DFT results

third transition state in the aqueous cleavage of the Si-Si bond of SiH2(OH)-SiH3 (a cluster model of silicon) by water (helped by NH3), 3 further explicit waters, etchant at 1 mol/L, associative path; at this point: H transfer
functional: ωB97M-V/SMD//B3LYP-D4
IAO partial charge of the central Si: 1.34 e
intrinsic atomic orbital (IAO) charge of the departing silicon: -0.05 e

second intermediate in the aqueous cleavage of the Si-As bond of SiH2(OH)-AsH2 (a cluster model of arsenic-doped silicon) by OH⁻ with N(CH3)4⁺, 3 further explicit waters, etchant at 1 mol/L, its parts already together, associative path; at this point: with the bond broken and a new group on the center
functional: ωB97M-V/SMD//B3LYP-D4
IAO partial charge of the central Si: 1.38 e
intrinsic atomic orbital (IAO) charge of the departing arsenic: -0.62 e

third transition state in the aqueous cleavage of the Si-Ge bond of Si(OH)2-Ge on an edge of a ten-atom cage cut from silicon and capped with H, as on a (100) face, with Si elsewhere (a cluster model of SiGe) by HF2⁻, 3 further explicit waters, etchant at 1 mol/L, associative path; at this point: H transfer
functional: ωB97M-V/SMD//B3LYP-D4
IAO partial charge of the central Si: 1.59 e
intrinsic atomic orbital (IAO) charge of the departing germanium: -0.28 e